[HSE06 hybrid DFT] oxygen vacancy (V_O) in the vicinity of the Al2O3/Al0.25Ga0.75N(0001) interface, 3.0 Å into amorphous Al2O3 from interface 1 (Ga face, (0001), of Al0.25Ga0.75N), site bonded to 4 Al (remark: one site in one model; a lower structure may be missing; this method missed its lab check): defect transition level (+2/+1) above E_V of Al0.25Ga0.75N = 3.22 eV, E_C − E_t (+2/+1, Al0.25Ga0.75N) = 0.49 eV, thermodynamic transition level ε(+2/+1) relative to the valence band maximum of amorphous Al2O3 = 3.69 eV, separation between the amorphous Al2O3 conduction-band edge and the +2/+1 trap level, E_C − E_t = 1.75 eV
[DD-RSH-CAM] Ge4Se3S [P-1, No. 2], Cr at an interstitial site, atomically ordered alloy: nearest-neighbour Cr–S distance, charge state +2 = 2.36 Å, nearest-neighbour Cr–S distance, charge state 0 = 2.31 Å
[rev-vdW-DF2] RhF3 [R-3c, No. 167] (remark: not checked against measurements): ΔG_f(200 °C) from Rh(s) and F2(g, 1 bar), harmonic approximation = -1.278 eV atom⁻¹, ΔG_f(300 °C) from Rh(s) and F2(g, 1 bar), harmonic approximation = -1.214 eV atom⁻¹, ΔG_f(400 °C) from Rh(s) and F2(g, 1 bar), harmonic approximation = -1.152 eV atom⁻¹
[LAK ΔSCF on r2SCAN geometries] amorphous In-Zn-O with In:Zn = 2:1, In atom (neighbours O at 2.01, 2.06, 2.12, 2.25 and 2.29 Å; nearest metal Zn at 3.02 Å; 2.56 Å from the defect) at interstitial H (charge +1; as a hydroxyl; nearest metals Zn at 2.3 Å, In at 2.6 Å, In at 2.7 Å, In at 2.8 Å and In at 2.8 Å) (remark: not checked against measurements; a learned potential made the glass; without the cell's charged background, about 0.2 eV higher per unit of positive charge): core-electron binding energy shift ΔCEBE of In 3d from the In mean in the defect-free film = -0.04 eV
[RPBE on rescaled r2SCAN geometries] RuAl [Pm-3m, No. 221], unsupported 0.78-nm-thick nanosheet with (111) faces, made, 9 atomic layers, Al-terminated on both sides, T = 300 K, transport along [10-1] (remark: not checked against measurements): width-normalised Sharvin conductance G_Sh/W = 5.12 G₀/nm, area-normalized ballistic conductance = 0.505 ×10¹⁵ S/m², ballistic conductance per area normalized to the bulk value = 0.381, (σ/τ)/(σ/τ)_bulk at equal constant τ = 0.195
[DD-PBE0 on HSE06 geometries] monoclinic HfO2, Fe at an interstitial site, charge 0, spin 1, about C1 symmetry, nucleus: O with 4 Hf at 2.16 to 2.32 Å and 1 Fe at 2.41 Å, 2.41 Å from the atom with the most spin: Fermi contact hyperfine coupling a_iso of ¹⁷O = -15.4 MHz, electron–nuclear dipolar coupling constant T for ¹⁷O (A∥ = A_iso + 2T) = -3.28 MHz, spin-up minus spin-down electron count in the atom's Voronoi cell = 0.029 electrons
[PBE0-D3(BJ) on r2SCAN+rVV10 geometries] hydrogen-free silicon oxycarbide glass with 9 atomic percent carbon (simulated as Si42C10O64), reaction Si-C + HF → Si-F + H-C of one molecule with one Si-C bond, at one 1.98 Å bond picked for a low product, with the attacked Si bonded to 3 O and 1 C, and the leaving C to 4 Si at angles of 108°, 108° and 120° to the bond (remark: barely checked against measurements; the glass is a bond-switching model; probably about 0.2 eV too low, to judge by coupled cluster on molecules): energy of the transition state with respect to the separated reactants (free molecule and glass) = 1.57 eV, E_act with respect to the molecule's most favorable state next to the bond = 2.09 eV
[r2SCAN + SOC + Boltzmann transport with a constant mean free path] ScOs2 [P63/mmc], r2SCAN structure (remark: not checked against measurements): [ρ(B) − ρ(0)]/ρ(0) (orbital, B ⊥ J, mean of three axes, Bλ = 100 T nm) = 1.6 %, [ρ(B) − ρ(0)]/ρ(0) (orbital, B ⊥ J, mean of three axes, Bλ = 1000 T nm) = 46 %, orbital magnetoresistance with field parallel to current (average of three axes, B times mean free path = 100 T nm) = 0.66 %, orbital magnetoresistance with field parallel to current (average of three axes, B times mean free path = 1000 T nm) = 16 %
[LDA on r2SCAN+rVV10 geometries] a free-standing (001) film of 6 cation layers cut from β (C2/m) Ga2O3, indexed on a 12.2 × 3.0 × 5.8 Å cell, 2×1 cell, with 1 × (O replaced by 2 F) on each face per 37 Å² cell (remark: not checked against measurements): specific surface energy (mean of both faces, relative to the crystal and free HF and H2O at 0 K) = 0.78 J m⁻², energy relative to the bulk β (C2/m) phase and free HF and H2O at 0 K = 150.2 meV per cation, E(products) − E(reactants) per O replaced by 2 F when the clean slab reacts with HF and liberates H2O = -2.144 eV, absolute difference in E_vac between the top and bottom surfaces = 0.00 eV
[r2SCAN+rVV10] initially clean AlN(10-10) with 2.2 adsorbed HCl molecules per nm², surface unit cell of 0.93 nm²: pre-modification mean Bader charge of surface Al that becomes bonded to 1 added Cl = 2.43 e, q_Al from Bader analysis, averaged over surface Al with 1 bonded added Cl, after modification = 2.50 e, ⟨d(Al–N)⟩ of the intact back bonds before modification for surface Al bonded to 1 of the added Cl atoms = 1.810 Å, avg. Al-N back bond length, modified surface, intact bonds, surface Al with 1 added Cl = 1.876 Å
[PBEsol + transition-state theory with r2SCAN vibrations] the Al vacancy on Al/Zr-terminated L12 Al3Zr(111), ideal cut (remark: the same calculation in r2SCAN missed its lab check on pure metals' adatoms): log10 of the defect diffusivity in cm²/s at 300 °C = -11.7, lg(δD) for surface mass transport, δD in cm³/s, T = 100 °C, stoichiometric crystal = -48.5, lg(δD) for surface mass transport, δD in cm³/s, T = 300 °C, stoichiometric crystal = -34.8, lg(δD) for surface mass transport, δD in cm³/s, T = 400 °C, stoichiometric crystal = -31.0
[PBEsol ΔSCF on HSE06 geometries] (110)Si/SiO2 structure, Si atom (bonded to 1 O at 1.68 Å and 3 Si at 2.30 to 2.33 Å; 3.9 Å from the defect's centre; 1.1 Å into the Si from the interface) at a Si vacancy (charge -1; spin moment 1 μB; 1.0 Å into the Si from the interface) in a stack (remark: atoms' shifts narrowly missed their lab check; one small model of the interface; the mean of any spin-split line; the frozen core made Si's shifts 12% too large in test molecules): E_B(Si 2p, with defect) − E_B(Si 2p, same atom without defect) = -0.45 eV